Ag replacing Si at the Σ11 (113)[1-10] STGB in fluorite-structure CoSi2, substituted for Si where the boundary is most open, one solute atom per 0.94 nm² of grain boundary by r2SCAN (remark: not checked against measurements) → bulk-to-segregation-site energy difference for the solute, substitutional in bulk CoSi2 as reference (negative = exothermic segregation) -1.50 eV